magnesium acetylide (P4_2/mnm, no. 136) by r²SCAN+rVV10 => volume 12.6 Å³/atom